Formula; System; Functional; Remark; Result
amorphous SiO2 with 4.1 OH groups per square nanometer; "reaction O-H* + O-Ta(NMe2)4* → (O)2Ta(NMe2)3* + HNMe2 (later ligand exchange; following O-H* + Ta(NMe2)5 → O-Ta(NMe2)4* + HNMe2; the grafted Ta is bonded to one O of the surface), 1.45 nm² cell"; RPBE//r2SCAN+rVV10; "r2SCAN+rVV10 missed its lab check on barriers; one patch of a glass that a learned potential made; the saddle may be that of another motion"; "barrier height 0.48 eV; backward barrier from the adsorbed products 1.05 eV; overall energy barrier including desorption (largest rise from any state to a later one) 0.48 eV"
otherwise H-covered 3C-SiC(001)-2×1; reaction GeH4(g) → GeH3* + H* (dissociative adsorption) at the two atoms of one dimer (bare Si and bare Si), 1.52 nm² cell; r2SCAN+rVV10; this method missed its lab check on barriers; "surface reaction barrier from the adsorbed reactant, E_act 0.20 eV; TS energy vs. separated reactants -0.33 eV; reverse activation barrier Ea(rev) 2.89 eV; overall activation energy, largest rise from any state to a later one 0.20 eV"